Calculated properties

When Ti2TaCu6 in P6/mmm (at 6 GPa) is calculated with TM, the calculated band gap Eg is 0.00 eV. We ran SCAN on CSi4Sn3 in Pmm2 (remark: doubtful: it includes the strain energy of another functional's geometry) and found that its ΔHf is 0.43 eV atom⁻¹. We ran r2SCAN+D3(BJ) on MgIn2ZnSn2 in Ibam and found that its volume per atom is 24.0 Å3/atom. When Fe2MgMnN in P4/mmm ((001) biaxial strain, ε = -1%) is calculated with MACE-MPA-0 (machine-learned potential), the volume per atom is 11.3 Å3/atom.